Q: What does SevenNet-0 (machine-learned potential) give for ZnCdAl4O8 (F-43m, #216)?
A: The Hill shear modulus is 67.36 GPa, the aggregate Young's modulus Y (VRH) is 179.8 GPa, the maximum phonon frequency at Γ (simulation cell) is 820.0 1/cm, the alloy formation enthalpy from the Fd-3m parent compounds CdAl2O4 and ZnAl2O4 is 13.57 meV per atom, the VRH Poisson's ratio is 0.335 and the longitudinal sound velocity vl (polycrystalline) is 7.557 km s⁻¹.

Task: estimate the LDA result for the (10-11) face of NiAl4 (R-3m, #166) (9.8 Å film).
Answer: work function φ 4.11 eV

Q: What does r2SCAN+D3(BJ) give for a sheet of SnPtS2Se2 (P2/m) (2 layers)?
A: The average nearest-neighbor distance is 2.465 angstrom, the z_max − z_min of the atomic positions is 8.660 angstrom and the average interlayer distance d is 5.785 angstrom.

Q: What does HSE06@PBE give for Ba2HfO4 (I4/mmm)?
A: The theoretical largest spacing between adjacent energy levels near the Fermi level is 5.005 eV and the theoretical energy gap between occupied and unoccupied states is 5.005 eV.